Computed values

DFT-PBE run on Mo3 Ti1 in Cmmm, orthorhombic finished: volume = 16 Å³/atom
DFT (r2SCAN) run on Ti2CGe MAX phase in P63/mmc, hexagonal, +0.75% uniaxial strain along [0001] finished: volume = 13 Å³/atom